Simulation summary

free-standing (011) slab of polar orthorhombic (Pca21) Hf0.5Zr0.5O2 with 8 cation layers, polar axis c, Hf and Zr in alternate planes, with 3 × (O replaced by NH) on each face per 37 Å² cell by r2SCAN+rVV10 (remark: not checked against measurements; it may have no barrier to the lower form; only metastable) → interlayer relaxation between cation layers 7 and 8 relative to the bulk (numbered from the positive polar surface) -12.5 %